Compound & Space group & Method & Average distance between Hf and its 5 nearest neighbours [Å] \\
\hline
Pb$_{4}$Zr$_{2}$HfTiO$_{12}$ & Amm2 & DFT-PBEsol & 2.052 \\
Hf$_{3}$VO$_{8}$ & Cm & DFT-r2SCAN & 2.045 \\
BaSrHfTiO$_{6}$ & Pmmm & DFT-PBE & 2.070 \\